the gas-phase DEA reaction e⁻ + NiI → Ni + I⁻ was studied in B2GP-PLYP-D3(BJ)//ωB97X-D3(BJ) (remark: not checked against measurements), where its thermochemical threshold energy at 0 K equals 0.00 eV.
the capture of a free electron by vapor-phase MoCl(CO)3 with dissociation to MoCl(CO)2⁻ + CO was studied in r2SCAN-D4//ωB97X-D3(BJ) (remark: not checked against measurements), where its thermochemical threshold energy at 0 K equals -0.39 eV.
Within PBE0-D3(BJ)//ωB97X-D3(BJ), electron attachment to an isolated SiH3(SH) molecule with dissociation into neutral SiH3 and the SH⁻ anion (remark: not checked against measurements) is found to have a thermochemical threshold energy at 0 K of 1.45 eV.
the gas-phase dissociative electron attachment e⁻ + GaH2(NEt2) → GaH2 + NEt2⁻ was studied in B2GP-PLYP-D3(BJ)//ωB97X-D3(BJ) (remark: not checked against measurements), where its thermochemical threshold energy at 0 K equals 2.82 eV.
the LaI + I⁺ + 2e⁻ channel in the electron ionization of gas-phase LaI2 was studied in ωB97M-V//ωB97X-D3(BJ) (remark: not checked against measurements; includes a large, rough spin-orbit shift; a ground state's spin is unsure; spin-contaminated), where its thermochemical threshold energy at 0 K equals 14.00 eV.
Within CCSD(T)//ωB97X-D3(BJ), the gas-phase dissociative electron attachment e⁻ + MoH2Cl3 → MoHCl3⁻ + H (remark: not checked against measurements) is found to have a thermochemical threshold energy at 0 K of -0.56 eV.
the gas-phase dissociative ionization e⁻ + SiCl(OMe) → Si(OMe)⁺ + Cl + 2 e⁻ was studied in r2SCAN-D4//ωB97X-D3(BJ) (remark: not checked against measurements), where its thermochemical threshold energy at 0 K equals 11.00 eV.
Within B2GP-PLYP-D3(BJ)//ωB97X-D3(BJ), the gas-phase dissociative electron attachment e⁻ + SeBr4 → SeBr3 + Br⁻ (remark: not checked against measurements) is found to have a thermochemical threshold energy at 0 K of -1.99 eV.
Within ωB97M-V//ωB97X-D3(BJ), the gas-phase dissociative electron attachment e⁻ + GeMeF2 → GeF2⁻ + CH3 (remark: not checked against measurements) is found to have a thermochemical threshold energy at 0 K of 0.24 eV.
the gas-phase electron-impact dissociative ionization MoO2H2 + e⁻ → MoO2H⁺ (rearranged) + H + 2e⁻ was studied in r2SCAN-D4//ωB97X-D3(BJ) (remark: not checked against measurements), where its thermochemical threshold energy at 0 K equals 11.30 eV.
electron-impact cracking of IrHF2 gas to IrF2⁺ + H + 2e⁻ was studied in r2SCAN-D4//ωB97X-D3(BJ) (remark: not checked against measurements), where its thermochemical threshold energy at 0 K equals 13.26 eV.
Within PBE0-D3(BJ)//ωB97X-D3(BJ), the gas-phase dissociative electron attachment e⁻ + Hf(MeCp)(NMe2) → Hf(MeCp) + NMe2⁻ (remark: not checked against measurements; a ground state's spin is unsure) is found to have a thermochemical threshold energy at 0 K of 3.37 eV.
Within PBE0-D3(BJ)//ωB97X-D3(BJ), the gas-phase dissociative ionization e⁻ + SiFCl → SiF + Cl⁺ + 2 e⁻ (remark: not checked against measurements) is found to have a thermochemical threshold energy at 0 K of 17.57 eV.
Within r2SCAN-D4//ωB97X-D3(BJ), the gas-phase dissociative electron attachment e⁻ + InH2(SiMe3) → InH2⁻ + SiMe3 (remark: not checked against measurements) is found to have a thermochemical threshold energy at 0 K of 1.14 eV.
the WHF4 + F⁻ channel of DEA to gaseous WHF5 was studied in CCSD(T)//ωB97X-D3(BJ) (remark: not checked against measurements), where its thermochemical threshold energy at 0 K equals 0.92 eV.
the gas-phase dissociative electron attachment e⁻ + Ge(O)Me2 → Ge(O)Me⁻ + CH3 was studied in ωB97M-V//ωB97X-D3(BJ) (remark: not checked against measurements), where its thermochemical threshold energy at 0 K equals 0.77 eV.
the GeHF + Cl⁺ + 2e⁻ channel in the electron ionization of gas-phase GeHFCl was studied in r2SCAN-D4//ωB97X-D3(BJ) (remark: not checked against measurements), where its thermochemical threshold energy at 0 K equals 15.84 eV.
Within r2SCAN-D4//ωB97X-D3(BJ), the gas-phase dissociative electron attachment e⁻ + BH(NMe2) → BH + NMe2⁻ (remark: not checked against measurements) is found to have a thermochemical threshold energy at 0 K of 4.55 eV.
the polar dissociation of an isolated TiH4 molecule by electron impact to isomerized TiH3⁺ and H⁻ was studied in r2SCAN-D4//ωB97X-D3(BJ) (remark: not checked against measurements), where its thermochemical threshold energy at 0 K equals 8.96 eV.
the AlOCl + Cl⁻ channel of DEA to gaseous AlOCl2 was studied in B2GP-PLYP-D3(BJ)//ωB97X-D3(BJ) (remark: not checked against measurements), where its thermochemical threshold energy at 0 K equals -0.40 eV.
Within B2GP-PLYP-D3(BJ)//ωB97X-D3(BJ), the gas-phase ion-pair formation e⁻ + SiH2(NCMe) → SiH2⁻ + MeCN⁺ + e⁻ (NCMe: acetonitrile) (remark: not checked against measurements) is found to have a thermochemical threshold energy at 0 K of 11.94 eV.
Within PBE0-D3(BJ)//ωB97X-D3(BJ), the gas-phase dissociative ionization e⁻ + Ir(OH) → Ir⁺ + OH + 2 e⁻ (remark: not checked against measurements; a ground state's spin is unsure) is found to have a thermochemical threshold energy at 0 K of 12.08 eV.
Within PBE0-D3(BJ)//ωB97X-D3(BJ), the gas-phase dissociative ionization e⁻ + BMe2(SiCl3) → BMe(SiCl3) + CH3⁺ + 2 e⁻ (remark: not checked against measurements) is found to have a thermochemical threshold energy at 0 K of 14.25 eV.
Within ωB97M-V//ωB97X-D3(BJ), the gas-phase dissociative electron attachment e⁻ + EtSH → CH2SH⁻ + CH3 (parent molecule: ethanethiol) (remark: not checked against measurements) is found to have a thermochemical threshold energy at 0 K of 3.00 eV.